MoO₆Ta₂ (P4₂/mnm), (0 0 1) slab, 4.3 Å thick layer
functional: SCAN+rVV10
work function φ: 3.45 eV

CuPt₅ (Cmmm), (0 1 0) slab, 11.6 Å thick layer
functional: PBEsol
work function φ: 5.76 eV

Pt₄TaV₃ (Fmm2)
functional: HSEsol
mean atomic volume: 14.2 Å3/atom

Ge₄SSe₃ (Cmc2₁)
functional: LDA
me*: 0.23 mₑ

AgPd₂Sn₂ (P3̄m1), (101̄0) slab, 11.8 Å thick layer
functional: PBEsol
specific surface energy: 1.31 J/m^2

N₅NbTa₂V₂ (P3m1), titanium dopant on a vanadium site (Ti_{V}) (site 1 of 2), 1 of 8 replaced
functional: r2SCAN
energy of substitution: -0.78 eV

Hf3Zr2S9Te, Bi substituting for S (site 3 of 9) in a sheet, 1 in 18
functional: r2SCAN
calculated E_LUMO − E_HOMO: 0.000 eV

CdMgTe₅Zn₃ (Cm)
functional: PBEsol
lowest optical-branch frequency at the BZ center (negative for an imaginary mode): 34.88 cm-1